DFT results

PBE0-D3(BJ)//ωB97X-D3(BJ) run on electron-attachment-induced cleavage of vapor-phase RuCl₂(CO)₄ into neutral RuCl(CO)₄ and the atomic chlorine anion (remark: not checked against measurements) finished: thermodynamic threshold energy at 0 K = -0.48 eV
r2SCAN+rVV10 run on polar orthorhombic (Pca21) HfO2 with Sc on 12.5% of the cation sites and compensating vacancies on 3.12% of the O sites, (001) film at -2% biaxial strain, one quasi-random Hf28Sc4O62 cell finished: Born effective charge Z* of Sc (average) = 3.94 e, Born effective charge Z* of Hf (average) = 5.15 e, Born effective charge Z* of O (average) = -2.58 e
LC-ωPBE-D3(BJ)/SMD//B3LYP-D4 run on Si–O bond cleavage in the silicon oxynitride cluster model Si(OSiH₃)₂(NH₂)-OSiH₃ by HF in aqueous solution, associative attack at 1 molar etchant, with 3 more water molecules included explicitly (remark: this method missed its lab check; the vibrations don't confirm a saddle) finished: free energy of the Si–O bond-breaking transition state TS4 relative to the isolated reactants at 25 °C = 13.0 kJ mol⁻¹
B2GP-PLYP-D3(BJ)//ωB97X-D3(BJ) run on dissociative electron attachment to gas-phase SiH₂(NSi₂H₆) forming NSi₂H₆⁻ and SiH₂ (remark: not checked against measurements) finished: thermodynamic threshold energy at 0 K = 0.92 eV
r2SCAN ΔSCF on r2SCAN+rVV10 geometries run on hydroxylated α-Al2O3(0001), with 15.3 bridging OH per nm², Cl atom (bonded to Si; one of 4 alike) of intact adsorbed Si2Cl6, coverage 0.73 per nm² (remark: its lab check passed, but had no case like this; partly dissociated, with a bond stretched by over 18%; a bond of the surface opens) finished: binding energy Eb of the chlorine 2p3/2 level with respect to the vacuum level of the surface without adsorbates (calibrated to one measured line) = 203.66 eV
r2SCAN+rVV10 run on 2×1-reconstructed (100) face of silicon with each row consisting of identically oriented NH₂–Si–Si–H dimers, band of the rock of NH2 bonded to Si (mixed with the rock of CH3 bonded to Si; 2 modes per cell) at the reacting site after the step N-H* + SiMe3(NMe2) → N-SiMe3* + HNMe2, lateral cell size 1.2 nm² (remark: the product may have lower forms) finished: harmonic frequency ω of the band's lowest-frequency mode = 856 cm-1, highest harmonic frequency in the band = 860 cm-1
r2SCAN + a wind-force scattering model run on Al2Ti in Cmmm, jump of one host Al atom into a neighboring Al vacancy, 2.8 Å jump with fractional vector 0.5, 0, 0.5, from the 2b Al site to the 2d Al site, with the a axis shorter than b (remark: this method missed its lab check; the scattering model may not suit this case; its sign is often wrong in transition metals) finished: wind effective charge–resistivity product K for current along the hop direction (negative if the atom is pushed with the electrons) = -115 uOhm cm, electron-wind coefficient K = Z*_wind ρ for current along a (negative for a push along the electron flow) = -175 uOhm cm, wind effective valence multiplied by resistivity, K, for current flow parallel to c (negative sign for a wind force along the electron flow) = -56 uOhm cm
harmonic transition-state theory on RPBE//rev-vdW-DF2 run on BHOC(CF₃)(CHC(CF₃)(O))* → BOC(CF₃)(CHC(CF₃)(O))* + H* on Ru(0001) finished: log10 kf(200 °C) in s⁻¹ = 11.5, log10 kf(300 °C) in s⁻¹ = 11.9, log10 kf(400 °C) in s⁻¹ = 12.1, 300 °C reverse rate constant per site at unit coverages, log10(k/s⁻¹) = 11.7
RPBE on rescaled r2SCAN geometries (VASP) run on Au in Fm-3m, Mg on Au's site at the intrinsic stacking fault on (111) (remark: not checked against measurements) finished: E_seg at the site nearest the fault plane, negative for binding = -0.012 eV
transition-state theory on r2SCAN+rVV10 run on pristine W(110), reaction MoF6 → MoF5* + F* at a full inhibitor layer of acetylacetone (enol) (bound by Hacac → C5H7O2* + ½ H2; 2.7 per nm²), 1.48 nm² periodic slab, gas held at 10 Pa (remark: not checked against measurements; each molecule is taken to wait as the bound ion; from a constrained structure, not a true saddle; the inhibitors move aside, over an unknown barrier; the rate leaves out the wait in a deeper state, so may be far too fast; the top may be a constrained point on the way into the layer; with estimated vibrations) finished: log10 of the reverse rate constant in s⁻¹ at 400 °C = -1.4
RPBE run on fcc Ir(111) / 4 atomic planes of W2N (fcc metal with ordered N in half of its octahedral holes)(001) / fcc Ir(111) junction, layers named in order from the bottom, domain matching 15:5:15 in surface cells, strain within 2.8%, close-packed rows offset in azimuth by 4° then 4° relative to the preceding layer, two leads crystallographically aligned (remark: the same calculation in r2SCAN missed its lab check; an idealized interface; a layer is distorted or partly rebuilt) finished: thermodynamic work of adhesion, upper iridium on W₂N = 3.81 J/m^2
LDA run on ZrO₂ in the tetragonal P42/nmc structure with Ba replacing 3.12% of the cations, charge-balanced by vacancies on 1.56% of the O sites, epitaxially strained to the (111) plane of the polar phase at -1% biaxial strain, in its own lowest-energy orientation, single Zr₃₁BaO₆₃ SQS (remark: the same calculation in r2SCAN+rVV10 missed its lab check; linear only in small fields) finished: direction-averaged clamped-strain static permittivity = 48.9, static ε^S33 in the film frame, fourfold axis at ~55° to the film normal = 63.4, lowest principal clamped static permittivity ε^S = 22.8, intermediate principal static κ at fixed strain = 42.8, greatest principal value of the static relative permittivity tensor at zero strain change = 81.1
DD-r2SCAN run on 4H-SiC, defect pair of a substitutional B impurity at the Si site and a substitutional B impurity at the Si site (BSi–BSi), minimum-energy configuration at every charge state (remark: not checked against measurements) finished: charge-state -1 relaxation volume, Fermi level pinned to the valence band edge = -9.8 Å^3, relaxation volume (charge state -1, electron reservoir at the CBM) = -10.3 Å^3, change in formation energy per unit tensile biaxial strain in the (001) plane for charge state -1 with the Fermi level at the valence band maximum = 277 meV/%, dE_f/dε for uniaxial stress ∥ [100] (ε > 0 in tension, q = -1, EF = E_VBM, min. over orientations) = 82 meV/%, max. dE_f/dε over orientations (uniaxial stress ∥ [100], tensile ε > 0, q = -1, EF = E_VBM) = 151 meV/%
rev-vdW-DF2 run on dissociation of Mo(HF)(NH)F₅* into Mo(NH)F₅* and HF* on Mo/N-terminated β-Mo₂N(001) (remark: this method puts whole depositions too far uphill; a bond is so stretched that an adsorbate may be little more than its pieces) finished: ΔE_rxn (species adsorbed separately) = -0.31 eV
r2SCAN run on amorphous In-Ga-Zn oxide (In:Ga:Zn = 1:3:6), In atom (bonded to 6 O; to 5 O without the defect; 3.91 Å from the defect) at interstitial H (charge -1; as a hydroxyl; nearest metals Zn at 2.4 Å, Ga at 2.4 Å, Zn at 2.6 Å, Ga at 2.9 Å and Zn at 3.2 Å) (remark: not checked against measurements; a learned potential made the glass; it may ionize in a larger cell; metals trap two of the electrons, and in HSE06 such forms are almost never as stable as charge +1; without the cell's charged background, about 0.2 eV higher per unit of positive charge; with the core hole its sign may differ) finished: initial-state In 1s core-level binding energy shift relative to the In average in the defect-free film = 0.04 eV, initial-state contribution to the In 1s binding energy shift, referenced to the same atom with no defect present = -0.08 eV
r2SCAN+rVV10 run on NEt3 adsorbed on TiN(111), with a full layer of O in the places of the next N, molecularly adsorbed at 1.08 per nm² (remark: an idealized termination; a bond of the surface opens) finished: shortest bond from adsorbate N to surface Ti = 2.14 Å, largest change in carbon-nitrogen bond length on adsorption = 0.044 Å
r2SCAN+rVV10 run on dried amorphous SiO2, with strained, exposed Si and 1.4 free OH per nm², Al atom (bonded to 2 C, and to O of the surface) of intact adsorbed AlMe3, coverage 0.69 per nm² (remark: one small patch, and a learned potential made the glass; the surface is metastable, as it has a lower form; partly dissociated, with a bond stretched by over 18%; at best metastable, as a reacted form is lower) finished: length of the Al–C bond = 1.94 Å, Al–O(surf) bond length = 1.83 Å, vertical position with respect to the top non-H surface atom prior to adsorption = 1.3 Å
r2SCAN run on grain-boundary Pd in fcc Cu, S11 (113)[1-10] symmetric tilt boundary, most favorable segregation site, 1 solute per 0.85 nm² finished: distance from the Pd solute to the nearest Cu atom = 2.58 Å, q_Bader of the Pd solute = -0.40 e, V_Voronoi of the Pd solute = 12.7 Å^3
rev-vdW-DF2//r2SCAN+rVV10 run on a-HfO₂ with an OH site density of 6.7 sites/nm², reaction Ru(tmm)(CO)3 → Ru(tmm)(CO)2* + CO (Ru(tmm)(CO)3 = tricarbonyl(trimethylenemethane)ruthenium) at a full inhibitor layer of trimethoxy(propyl)silane (bound by Si(nPr)(OMe)3 + H* → SiC5H13O2* + CH4O; 2.5 per nm²), less one molecule per cell,, lateral cell area: 1.19 nm² (remark: not checked against measurements; one patch of a glass that a learned potential made) finished: transition-state energy referenced to the reactants at infinite separation = 1.57 eV, ETS − EIS, with the adsorbed state as initial state (IS) = 2.18 eV, inhibitor-induced shift in transition-state energy (inhibited minus uninhibited surface, each at its best site) = 0.68 eV, reaction energy before product desorption, relative to the separated reactants = 1.28 eV, ΔE, separated reactants → separated products = 1.41 eV
harmonic transition-state theory on optB88-vdW//rev-vdW-DF2 run on chlorine-assisted abstraction Si₂H₆* + Cl* → SiH₃SiH₂* + HCl* on Ni-terminated δ-Ni₂Si(100) (axes b < a < c) (remark: the same calculation in rev-vdW-DF2 missed its lab check on barriers; a bond is so stretched that an adsorbate may be little more than its pieces) finished: 300 °C reverse rate constant per site at unit coverages, log10(k/s⁻¹) = 9.6
r2SCAN run on LiTaO₃ in R3c, structure type LiNbO₃, shear plane (0001), shear direction [2-1-10], other σij = 0 finished: strain energy at 1.4% shear strain = 0.6 meV/atom, strain energy at 3.5% shear strain = 3.9 meV/atom, strain energy at 7% shear strain = 15.3 meV/atom, strain energy at 10.5% shear strain = 32.6 meV/atom, strain energy at 12.2% shear strain = 42.8 meV/atom, strain energy at 14% shear strain = 53.4 meV/atom
RPBE ΔSCF on r2SCAN+rVV10 geometries run on bare NiAl(110), surface Ni atom (bonded to 6 Al and 4 Ni, and to 2 C of the adsorbate; level with the adsorbate-free surface's top heavy atom) beside intact adsorbed hexafluoroacetylacetone (enol), coverage 1.08 per nm² (remark: its lab check passed, but had no case like this) finished: Ni 2p3/2 XPS peak position on a Fermi-referenced binding-energy scale calibrated with one measured line = 853.22 eV, Ni 2p3/2 core-level shift with respect to the substrate line = 0.35 eV
r2SCAN on HSE06 geometries run on GaN, substitutional F impurity at the N site (FN), charge +1, spin 1/2, about Cs symmetry, nucleus: Ga with 3 N at 1.95 Å, with the most spin (remark: this charge is never the stable one; the isotropic part lacks core polarization; in a test radical the isotropic part was over 25% off the all-electron value) finished: ⁶⁹Ga isotropic hyperfine coupling = 1863 MHz, ⁶⁹Ga anisotropic hyperfine parameter b (A∥ = a + 2b) = 84.8 MHz
r2SCAN+rVV10//rev-vdW-DF2 run on reaction Co(acac)3* + H* → Co(acac)2* + Hacac* on Al/Co-terminated CoAl(110), Hacac: acetylacetone (enol), acac: acetylacetonate (remark: this method puts whole depositions too far uphill; the slab's lower magnetic state isn't used) finished: ΔE_rxn (species adsorbed separately) = -0.38 eV